Formula	System	Theory	Remark	Stable charge with the Fermi level at the VBM of bixbyite In2O3 [e]	Stable charge with the Fermi level at the CBM of bixbyite In2O3 [e]
an In vacancy with added H near the interface of amorphous Al2O3 on bixbyite In2O3(001)	3.7 Å into the bixbyite In2O3 from interface 1	HSE06 hybrid DFT	one site in one model; shallow levels aren't counted	2	-2